Computed values

We ran RPBE on r2SCAN geometries on Co diffusion by exchange with a vacancy in Pd2Si (P-62m) (on Pd's site, paired with a vacancy of Pd) (remark: not checked against measurements) and found that its binding energy of the solute–vacancy pair (positive values mean binding) is 0.09 eV.

We ran LAK on r2SCAN geometries on a Zn atom (bonded to 4 O; 2.59 Å from the defect) at an O vacancy holding two H (charge +2; as one H on metal and a hydroxyl; the missing O was bonded to 2 Ga and 1 Zn; nearest metals Ga at 1.8 Å, Zn at 2.2 Å, Ga at 2.9 Å, Zn at 3.1 Å and Ga at 3.2 Å) in non-crystalline Ga-Zn oxide of metal composition Ga:Zn = 1:1 (remark: such values missed their lab check; a learned potential made the glass) and found that its C_Q(⁶⁷Zn) is -18.0 MHz.

When the complex formed by Ti incorporated on the Hf sublattice and Ga incorporated on the Hf sublattice in ordered Hf0.5Zr0.5O2 (Pc) (polar orthorhombic phase, Hf and Zr in alternate (001) planes, charge 0, spin 1/2, about C1 symmetry, nucleus: Zr with 7 O at 2.03 to 2.25 Å, 2.18 Å from the atom with the most spin) is calculated with HSE06 (remark: not checked against measurements; a lower, rearranged state exists), the CQ(⁹¹Zr) is -24.7 MHz and the η is 0.70.

We ran HSE06 on the complex formed by B incorporated on the Ga sublattice and Al incorporated on the Ga sublattice in wurtzite GaN (charge +1, spin 1/2, about Cs symmetry) and found that its sum of Al atomic spin populations is 0.00 electrons, its sum of B atomic spin populations is 0.00 electrons, its sum of Ga atomic spin populations is -0.01 electrons and its sum of N atomic spin populations is 1.01 electrons.

We ran r2SCAN on HSE06 geometries on Li incorporated on the Al sublattice in wurtzite AlN (P6_3mc) (charge +1, spin 3/2, about C3v symmetry, nucleus: Al with 4 N at 1.87 to 1.91 Å, 3.14 Å from the atom with the most spin, mean of 3 alike) and found that its ²⁷Al nuclear quadrupole coupling constant (NQCC) is -2.35 MHz and its spin density integrated over the atom's Voronoi cell is 0.000 electrons.

When antipolar orthorhombic (Pbca) ZrO2 with N on 3.12% of the anion sites and H on 3.12% of the anion sites (stress-free, Zr32O60N2H2 cell) is calculated with r2SCAN+rVV10, the unit-cell volume per cation site is 33.75 Å3.

We ran HSE06 on Ga on Zn's site next to Li on Zn's site in InGaZnO4 (P2/m) (Ga and Zn ordered in rows, charge +1, spin 1/2, about C1 symmetry, nucleus: O with 1 Ga at 1.92 Å, 1 Li at 2.01 Å and 1 Zn at 2.04 Å, with the most spin) and found that its ¹⁷O Fermi contact term is -50.0 MHz, its anisotropic part b of the ¹⁷O hyperfine interaction (A∥ = a_iso + 2b) is -127 MHz, its e²qQ/h for ¹⁷O is -13.8 MHz, its η is 0.34, its spin density integrated over the atom's Voronoi cell is 0.842 electrons and its integrated s spin density inside the atomic PAW sphere is 0.012 electrons.

We ran r2SCAN+rVV10 on rescaled rev-vdW-DF2 geometries on inward diffusion of H at the Al-terminated Al3Ti(110) surface (1.4 H atoms/nm², from its most stable site up to 2.15 Å deep to that 2.15 to 5 Å deep) (remark: not checked against measurements) and found that its overall ΔE‡ (no ZPE correction) is 0.20 eV.

We ran PBEsol at r2SCAN's lattice on the complex formed by N incorporated on the O sublattice and Al incorporated on the Hf sublattice in ferroelectric orthorhombic HfO2 (charge +1, at a 3-fold site of O, C1 symmetry, local vibrational mode: the only one, mainly a stretch of O-N) (remark: its lab check passed, but had no case like this) and found that its ω_harm is 940 1/cm.

We ran rev-vdW-DF2 + harmonic transition-state theory on upward diffusion of subsurface fluorine at the Si/Ti-terminated (210) facet of TiSi (axes b < c < a, the most weakly bound atom of an adsorbed layer of 5.1 F atoms/nm² (5 per cell), with the others left on the surface, from its most stable site 2.15 to 4.3 Å deep to that up to 2.15 Å deep) (remark: not checked against measurements) and found that its log₁₀ rate constant (s⁻¹) at 200 °C is 3.6, its log₁₀ rate constant (s⁻¹) at 300 °C is 5.3 and its log₁₀ rate constant (s⁻¹) at 400 °C is 6.4.

When one He atom in vitreous MgSiO3 is calculated with transition-state theory on r2SCAN+rVV10 (remark: not checked against measurements; a learned potential made the glass; uncertain by an order of magnitude or more; a real film may be far more permeable), the lg P at 25 °C (permeability P in mol/(m·s·Pa), dilute permeant, median over 5 cells) is -30.9, the lg P at 200 °C (permeability P in mol/(m·s·Pa), dilute permeant, median over 5 cells) is -24.4, the lg P at 400 °C (permeability P in mol/(m·s·Pa), dilute permeant, median over 5 cells) is -21.2 and the lg P at 900 °C (permeability P in mol/(m·s·Pa), dilute permeant, median over 5 cells) is -17.8.

When a Zn atom (bonded to 4 O at 1.88 to 2.03 Å) in amorphous multicomponent oxide with In, Ga and Zn cations in a mole ratio of 2:3:1 (defect-free, quenched sample 7) is calculated with r²SCAN (remark: such values missed their lab check; a learned potential made the glass), the C_Q(⁶⁷Zn) is -21.2 MHz and the quadrupole asymmetry parameter η is 0.41.

We ran HSE06 on r2SCAN geometries on an O atom (bonded to 3 In at 2.08 to 2.14 Å) in non-crystalline In-Zn oxide of metal composition In:Zn = 2:1 (defect-free, quenched sample 7) (remark: such values missed their lab check; a learned potential made the glass) and found that its ¹⁷O quadrupole coupling constant (C_Q) is 5.07 MHz.

We ran RPBE//rev-vdW-DF2 on H loss from Ta(CH3O)4(NH2)* to give Ta(CH3O)4(NH)* and H* on the N-terminated (10-11) facet of epsilon-TaN (remark: a bond is so stretched that an adsorbate may be little more than its pieces) and found that its activation energy from the adsorbed reactant is 0.83 eV.

When an O atom (of a hydroxyl; neighbours Ga at 2.02 Å (which has 3 O), Zn at 2.03 Å (5 O), Ga at 2.12 Å (5 O); H at 0.997 Å; 1.0 Å from the defect) at interstitial H (charge -1; as a hydroxyl; nearest metals Ga at 2.5 Å, Zn at 2.5 Å, Zn at 2.6 Å, Ga at 2.7 Å and In at 2.9 Å) in amorphous multicomponent oxide with In, Ga and Zn cations in a mole ratio of 1:3:2 is calculated with HSE06 ΔSCF on r2SCAN geometries (remark: a learned potential made the glass; metals trap two of the electrons, and in HSE06 such forms are almost never as stable as charge +1; includes a lasting rearrangement of the glass; without the cell's charged background, about 0.2 eV higher per unit of positive charge), the core-electron binding energy shift ΔCEBE of O 1s from the O mean in the defect-free film is 0.33 eV.

When a surface Ta atom (bonded to H and 10 Ta, and to C and Pt of the adsorbate; level with the adsorbate-free surface's top heavy atom) beside reacted Pt(MeCp)Me3 (split into C8H13Pt (on Ta) and CH3 (on Ta)) on clean (110) surface of tantalum (coverage 0.81 per nm²) is calculated with r2SCAN+rVV10 (remark: other products may be lower), the bond length d(Ta-H) is 2.13 Å, the minimum Ta–Ta bond length is 2.77 Å, the d_max(Ta–Ta) is 3.39 Å, the substrate–adsorbate bond distance d(Ta–C) is 2.46 Å and the substrate–adsorbate bond distance d(Ta–Pt) is 2.65 Å.